hcp Cd / DFT (PBE) / DOS near EF (about ±0.2 eV): 0.274 states/eV per atom / Fermi velocity averaged over the Fermi surface: 12.10 10⁵ m/s / intraband plasma frequency ωp (isotropic average): 8.100 eV / unscreened plasma energy in the basal plane: 7.795 eV / intraband plasma frequency ωp (E ∥ c): 8.678 eV / ρ × λ (directional average): 10.74 10⁻¹⁶ Ω m²